Calculated properties

gas-phase dissociative ionization e⁻ + PtCl2(PMe3) → PtCl2⁺ + PMe3 + 2 e⁻ | PBE0-D3(BJ)//ωB97X-D3(BJ) (remark: not checked against measurements) | thermodynamic threshold energy at 0 K: 13.47 eV
Pd2Si [P-62m], Sb migration by the interstitial mechanism | DFT (r2SCAN) (remark: not checked against measurements; a lower, disordered structure isn't counted) | activation energy for migration in the [001] direction: 3.07 eV | upper-bound activation energy for migration in three dimensions: 3.79 eV | dissolution energy of Sb at the rate-limiting saddle point (reference: bulk antimony): 4.24 eV
amorphous phase of In-Ga-Zn-O with 2:1:3 cation stoichiometry, O atom (bonded to 1 Ga and 3 Zn at 1.94 to 2.05 Å), melt-quench model no. 5, without defects | DFT (r2SCAN) (remark: such values missed their lab check; a learned potential made the glass) | ¹⁷O quadrupole coupling constant (C_Q): -2.21 MHz | asymmetry parameter of the nuclear quadrupole interaction: 0.53
β-Ga$_2$O$_3$ [C2/m, monoclinic], Al–Zn defect pair (Al$_{\mathrm{Ga}}$–Zn$_{\mathrm{Ga}}$), charge 0, spin 1/2, on the Ga site with 4 O at a mean 1.84 Å and the Ga site with 6 O at a mean 2.00 Å, about C1 symmetry, nucleus: Ga with 4 O at 1.83 to 1.87 Å, 3.26 Å from the atom with the most spin | DD-PBE0 on HSE06 geometries (remark: the isotropic part lacks core polarization) | Fermi contact term for ⁶⁹Ga: -22.8 MHz | axial hyperfine coupling constant b of ⁶⁹Ga (with A∥ = a + 2b): 0.54 MHz
interstitial H in amorphous In-Sn oxide (In:Sn = 5:1), 155-atom sample no. 4, Fermi level at the conduction band minimum, against ½H2 | HISS (remark: a learned potential made the glass; not checked against measurements) | E$_f$ at the most stable site (q = +1): -1.57 eV | formation energy E$_f$ at the most favorable site for charge -1, with the -1 state restricted to the hydride: 0.40 eV
HCOOH adsorbed on the Rh(111) surface with 1.3 preadsorbed Cp ligands per nm², supercell area of 1.57 nm² | rev-vdW-DF2 | Bader charge on the adsorbate (net): -0.05 e | adsorbate-induced work function change: -0.29 eV | highest harmonic wavenumber of the adsorbate: 2982 cm-1
otherwise clean Ge(001)-2×1 at ε∥ = +1.5%, reaction SiH2Cl* → SiH2* + Cl* (decomposition of an adsorbed fragment; the group's Cl moves to a surface Ge atom that is three or more bonds from its site, and its Si atom bonds to a surface Ge atom that is two bonds from its site) at the two atoms of one dimer (Ge-SiH2Cl and Ge-Cl), 2.64 nm² supercell | HSE06-D3(BJ)//r2SCAN+rVV10 (remark: not checked against measurements) | reaction energy for forming the product at the most favorable site found: 0.07 eV
gaseous MoEt, name: ethylmolybdenum | G0W0@ωB97X-D3(BJ)//ωB97X-D3(BJ) (remark: not checked against measurements) | IE of occupied level 7, numbered from the top with degenerate levels merged: 12.4 eV | IE of occupied level 8, numbered from the top with degenerate levels merged: 14.1 eV | IE of occupied level 9, numbered from the top with degenerate levels merged: 14.7 eV | IE of occupied level 10, numbered from the top with degenerate levels merged: 19.4 eV | IE of occupied level 11, numbered from the top with degenerate levels merged: 23.3 eV
dissociation of adsorbed SiH$_3$Br to adsorbed SiH$_3$ and Br on Sc/Si-terminated ScSi(010) (unit cell with c < a < b) | harmonic transition-state theory on optB88-vdW//rev-vdW-DF2 (remark: the same calculation in rev-vdW-DF2 missed its lab check on barriers; the saddle has no imaginary mode on a rigid slab; it probably has a faster way to split; the saddle is mainly another motion than the bond's breaking) | log₁₀ of the forward rate constant k$_f$ (s⁻¹) at 200 °C: 12.1 | log₁₀ of the forward rate constant k$_f$ (s⁻¹) at 300 °C: 12.2 | log₁₀ of the forward rate constant k$_f$ (s⁻¹) at 400 °C: 12.2 | log₁₀(k_−1/s⁻¹), reverse step, per site with θ = 1 for each reacting adsorbate, T = 300 °C: 0.4 | base-10 logarithm of the reactive sticking coefficient at 300 °C: 0.0
Mo [Im-3m], ordered alloy with As on 1 of 16 Mo sites, neutral Mo15As cell of symmetry Pm-3m, in tension along [100], other stresses relaxed | DFT (r2SCAN) | d(Mo–Mo) (most elongated Mo–Mo bond, tensile strain ε = 0%): 3.163 angstrom | d(Mo–Mo) (most elongated Mo–Mo bond, tensile strain ε = 1%): 3.196 angstrom | d(Mo–Mo) (most elongated Mo–Mo bond, tensile strain ε = 2.5%): 3.247 angstrom | d(Mo–Mo) (most elongated Mo–Mo bond, tensile strain ε = 5%): 3.331 angstrom | d(Mo–Mo) (most elongated Mo–Mo bond, tensile strain ε = 7.5%): 3.414 angstrom | d(Mo–Mo) (most elongated Mo–Mo bond, tensile strain ε = 10%): 3.494 angstrom
α-Al$_2$O$_3$ [R$\bar{3}$c, rhombohedral], C–Ge defect pair (C$_{\mathrm{O}}$–Ge$_{\mathrm{Al}}$), charge +1, spin 1, about C1 symmetry, nucleus: O with 4 Al at 1.86 to 2.04 Å, 2.57 Å from the atom with the most spin | DD-PBE0 on HSE06 geometries | ¹⁷O Fermi contact term: -18.3 MHz | uniaxial hyperfine constant b of the oxygen-17 nucleus (A∥ = a + 2b): -6.14 MHz | quadrupolar coupling constant χ of oxygen-17: 2.65 MHz | spin density integrated over the atom's Voronoi cell: 0.072 electrons
zinc-blende BN, Gd-for-B substitution (Gd$_{\mathrm{B}}$), chemical potentials referenced to the elemental phases | hybrid DFT (HSE06) (remark: not converged with the cell's size; the guest's 4f shell is frozen; not checked against measurements) | defect formation enthalpy with the Fermi energy at midgap: 10.88 eV | thermodynamically stable charge state at E$_F$ = E$_{VBM}$ + E$_g$/2: 0.00 e | energy of formation for net charge 0 with the electron chemical potential at the VBM: 10.88 eV
breaking of the silicon–germanium bond of SiH$_2$(OH)-GeH$_3$, a cluster mimicking SiGe, by the F⁻ anion with the NH$_4$⁺ cation in water, explicit solvation by 3 extra waters, 1 molar etchant in preassociated form, associative channel | LC-ωPBE-D3(BJ)/SMD//B3LYP-D4 (remark: this method missed its lab check) | Gibbs free energy of the reactant complex relative to the separated reactants at 25 °C: 19.1 kJ mol⁻¹ | free energy of the Si–F bond-forming transition state TS1 relative to the isolated reactants at 25 °C: 41.5 kJ mol⁻¹ | G$_{rel}$ of the 1st intermediate (adduct, T = 25 °C, referenced to separated reactants): 32.4 kJ mol⁻¹ | ΔG$_{TS2}$ relative to the free reactants (Si-Ge breaking, T = 25 °C): 60.7 kJ mol⁻¹ | ΔG(IM2) relative to isolated reactants (bond cleaved, new group on central atom, T = 25 °C): 48.4 kJ mol⁻¹ | free energy of the H-transfer transition state TS3 relative to the isolated reactants at 25 °C: 41.4 kJ mol⁻¹
amorphous phase of In-Ga-Zn-O with 1:3:6 cation stoichiometry, O atom (bonded to 2 Ga and 1 Zn; 3.17 Å from the defect) at an O vacancy (charge +2; the missing O was bonded to 1 Ga and 3 Zn; nearest metals Zn at 2.0 Å, Zn at 2.1 Å, Zn at 2.1 Å, Ga at 2.5 Å and Zn at 3.2 Å) | DFT (r2SCAN) (remark: such values missed their lab check; a learned potential made the glass) | ¹⁷O quadrupole coupling constant (C_Q): 5.18 MHz | asymmetry parameter of the nuclear quadrupole interaction: 0.43
clean Si(100) (p(2×2), buckled dimers), one impact of a neutral 25 eV Ar atom, off-normal angle 30°, line of incidence missing the top Si by 0.69 Å and Si at 1.4 Å below the top by 1.27 Å, substrate at 0 K, z measured downward from the highest host atom, z < 0 above | r2SCAN molecular dynamics (remark: one trajectory, not a mean) | distance from the projectile to the nearest atom at 51.6 fs: 2.80 angstrom | distance from the projectile to the nearest atom at 80.2 fs: 2.63 angstrom | distance from the projectile to the nearest atom at 143.5 fs: 2.87 angstrom | distance from the projectile to the nearest atom at 212.5 fs: 3.91 angstrom | distance from the projectile to the nearest atom at 260.5 fs: 4.04 angstrom
rutile GeO$_2$ [P4$_2$/mnm, tetragonal], vanadium-for-Ge substitution | DFT (r2SCAN) | QTAIM charge of the V atom with the defect in the +1 charge state: 2.43 e | QTAIM charge of the V atom with the defect in the 0 charge state: 2.24 e | QTAIM charge of the V atom with the defect in the -1 charge state: 1.98 e